Calculations on TiNiCl6 (P-31m) with r²SCAN+rVV10 yield a m<sub>e</sub>* of 3.15 m_e.
Calculations on Cl2 H4 K3 Rb3 (C2) with r²SCAN+D4+SOC yield a m<sub>e</sub>* of 0.64 m_e.
Calculations on ZrTiO<sub>4</sub> (zirconium titanate) (Pmmm) (under uniaxial strain of +2.4% in the [010] direction) with LDA (remark: doubtful) yield a m<sub>e</sub>* of 0.96 m_e.
Calculations on As1 Cd1 Na1 O4 (I-4) (fixed NaZnAsO<sub>4</sub> cell) with LDA yield a m<sub>e</sub>* of 0.39 m_e.
With r2SCAN, we obtain for Ca<sub>3</sub>P<sub>2</sub> (calcium phosphide) (P6<sub>3</sub>/mmc) a m<sub>e</sub>* of 1.03 m_e.
Calculations on C<sub>14</sub>H<sub>8</sub>S<sub>2</sub> (P2<sub>1</sub>/c) (fixed C<sub>14</sub>H<sub>8</sub>Se<sub>2</sub> cell) with r²SCAN+D4 (remark: doubtful) yield a m<sub>e</sub>* of 2.65 m_e.
With r2SCAN, we obtain for pyrite-type GeN<sub>2</sub> (Pa-3) (biaxially strained by +0.5% in the (001) plane) a m<sub>e</sub>* of 0.51 m_e.
Calculations on Cd1 Cu2 Ga2 S6 Zn1 (P1) (biaxially strained by -2.4% in the (001) plane) with LDA yield a m<sub>e</sub>* of 0.13 m_e.
With LDA, we obtain for K1 Rh1 Se2 (R-3m) a m<sub>e</sub>* of 0.27 m_e.
With r2SCAN, we obtain for Al1 Ga1 S2 Se1 (Cmc2<sub>1</sub>) (remark: doubtful) a m<sub>e</sub>* of 0.42 m_e.
With vdW-DF3-opt2, we obtain for Zn2PAs3 (Cmc21) (remark: doubtful: the gap is so narrow that the bands may be inverted) a m<sub>e</sub>* of 0.34 m_e.
Calculations on Bi1 O4 Y1 (I4<sub>1</sub>/amd) with r2SCAN yield a m<sub>e</sub>* of 0.29 m_e.
Calculations on Cl4 Li2 Mg1 (Cmmm) (fixed Li<sub>2</sub>MgBr<sub>4</sub> cell) with HSE06 yield a m<sub>e</sub>* of 0.43 m_e.
With r2SCAN, we obtain for SrSnO<sub>3</sub> (strontium stannate) (Imma) a m<sub>e</sub>* of 0.33 m_e.
With r2SCAN, we obtain for Lu1 O1 Si1 (R-3m) (remark: doubtful) a m<sub>e</sub>* of 0.83 m_e.
Calculations on Al1 Lu2 O7 Ta1 (Cmcm) with PBEsol yield a m<sub>e</sub>* of 0.34 m_e.
With LMBJ, we obtain for Ga1 O6 Y3 (Cmc2<sub>1</sub>) a m<sub>e</sub>* of 0.65 m_e.
Calculations on Cl6 Cs2 In1 Li1 (Fm-3m) (fixed Cs<sub>2</sub>LiFeCl<sub>6</sub> cell) with r2SCAN yield a m<sub>e</sub>* of 0.55 m_e.
With AK13, we obtain for Mg2 O7 Ta2 (C2/m) a m<sub>e</sub>* of 2.28 m_e.
With PBEsol, we obtain for Ag1 Lu1 O2 (P6<sub>3</sub>/mmc) (applied [0001]–[1-100] shear of +1.12%) a m<sub>e</sub>* of 0.50 m_e.
Calculations on BaGa2Se4 (Cccm) with r2SCAN yield a m<sub>e</sub>* of 0.38 m_e.
Calculations on a 2D sheet of Ga2 In1 Se2 Te1 with SCAN yield a m<sub>e</sub>* of 0.17 m_e.
Calculations on Mg1 Te2 Zn1 (Pm) with optPBE-vdW yield a m<sub>e</sub>* of 0.14 m_e.
With r2SCAN, we obtain for Ca1 Ge1 In2 O6 (R3) (R3 atomic arrangement with 60% mixed pairs) a m<sub>e</sub>* of 0.29 m_e.
Calculations on Be<sub>3</sub>N<sub>2</sub> (beryllium nitride) (P6<sub>3</sub>/mmc) (+3% equibiaxial strain in (0001), other strain components zero) with r2SCAN yield a m<sub>e</sub>* of 0.35 m_e.
Calculations on C1 I1 N1 (R3m) with r²SCAN+D3(BJ) yield a m<sub>e</sub>* of 0.91 m_e.
With r²SCAN+D3(BJ), we obtain for C<sub>5</sub>H<sub>10</sub>N<sub>2</sub>O<sub>5</sub> (C2/c) (under 1.5 GPa pressure) a m<sub>e</sub>* of 4.92 m_e.
With PBEsol, we obtain for Ba1 I2 Mg1 S2 Sr1 (Cmmm) a m<sub>e</sub>* of 0.44 m_e.
Calculations on Ga2 Hf2 O7 (C2/m) with v2-sregTM yield a m<sub>e</sub>* of 0.42 m_e.
With r²SCAN+D3(BJ), we obtain for SnF<sub>4</sub> (tin(IV) fluoride) (C2/c) (under 4 GPa pressure) a m<sub>e</sub>* of 0.49 m_e.
Calculations on NaCdI3 (R-3) (-2% biaxial strain in the (0001) plane) with GLLB-SC yield a m<sub>e</sub>* of 0.35 m_e.
Calculations on ScB4As5 (I-4) with MVS yield a m<sub>e</sub>* of 0.62 m_e.